C-type dysprosium(III) oxide, Sc_Dy center, substitutional site 8a, coordination number 6 with O ligands, mean bond length at the site 2.28 Å by DD-RSH-CAM (remark: this charge state isn't settled) -> distance from the Sc atom to its nearest neighbour, O (charge +2) 2.02 Å, displacement of the Sc atom from the lattice site (charge +2) 0.18 Å